Calculated properties

W substituting for Cu in L10 AuCu [P4/mmm] (1 in 16) was studied in PET-MAD-S 1.6 (machine-learned potential), where its substitution energy equals 2.56 eV.